DFT results

We ran PET-OMat-S (machine-learned potential) on CoNiB (Ima2) (remark: without LO-TO splitting) and found that its highest-frequency Γ mode without LO–TO splitting is 505 cm^-1. When N substituting for O (site 4 of 4) in Cu2InAlO4 (P-6m2) (4.17% N) is calculated with GGA-PBEsol, the lattice parameter a is 3.075 Å, the c-axis lattice parameter is 23.06 Å, the average distance from the dopant site to its 4 nearest neighbors is 1.923 Å and the ΔV/V (per-atom volumes) is 0.322 %. When the (100) surface of W2Mo3 (C2/m) (19.4 Å film) is calculated with DFT-LDA, the DOS near EF (about ±0.2 eV) is 0.685 states/eV per atom. We ran HSE06@PBE on Te_I in tetragonal ordered Cd₀.₅Hg₀.₅BrI (P4̄m2) (1 in 8) and found that its computed energy gap between occupied and unoccupied states is 1.085 eV, its net magnetic moment of the simulation cell (spin only) is 1 Bohr magnetons and its largest on-site spin moment is 0.342 Bohr magnetons. We ran MACE-MPA-0 (machine-learned potential) on monoclinic N₃Ti₂Zr (C2/c) and found that its formation energy is -1.71 eV per atom. When a 2D slab of monoclinic Ga₃SeTe₂ (Cm) (2 layers) is calculated with PBE+D3(BJ), the cleavage energy Ecl is 0.34 J/m². We ran rev-vdW-DF2 on rhombohedral HgS₂Sn (R3m) and found that its volume is 26.2 A^3/atom. We ran GGA-PBE on the (100) facet of Rh2O3(II)-type Al₂O₃ (14.2 Å film) and found that its avg. NN distance rNN is 1.854 Å, its height difference between the highest and lowest nuclei in the film is 12.66 Å and its minimum nearest-neighbour distance is 1.781 Å. When Mg3ZnSe4 (Cm) is calculated with HSE06@PBE, the computed E_gap is 3.05 eV. When neutral V_Ce in tetragonal CeCo₂Si₂ (I4/mmm) (25-atom cell) is calculated with GGA-PBEsol, the DOS near EF (about ±0.4 eV) is 1.218 states/eV per atom. We ran r²SCAN on As_S in a sheet of S₂Zr (under +1% of biaxial strain in its plane, 12.5% As) (remark: doubtful: the moment doesn't fit the electron count, so bands are partly filled on this k-mesh) and found that its net magnetic moment of the simulation cell (spin only) is 0.750 Bohr magnetons and its largest on-site spin moment is 0.177 Bohr magnetons. We ran r²SCAN on the (001) facet of rock-salt AsY (Fm3̄m) (11.5 Å film) and found that its DOS near EF (about ±0.2 eV) is 0.048 states/eV per atom. When the (001) facet of rock-salt AlAs (13.3 Å film) is calculated with PBE+D3(BJ), the work function φ is 4.68 eV. We ran HSE on the (11-20) surface of NaLuS2 (R-3m) (3.8 Å film) and found that its valence band maximum below the vacuum level is 6.48 eV. When a neutral La-on-Pd antisite (6-fold site) in LaPd5 (P6/mmm) (36-atom cell, La-rich) is calculated with SevenNet-0 (machine-learned potential), the defect formation enthalpy ΔHf is -1.49 eV. When the (101̄0) facet of wurtzite CdS (P6₃mc) (3.6 Å film) is calculated with GGA-PBEsol, the avg. NN distance rNN is 2.436 Å, the height difference between the highest and lowest nuclei in the film is 1.717 Å and the minimum nearest-neighbour distance is 2.436 Å.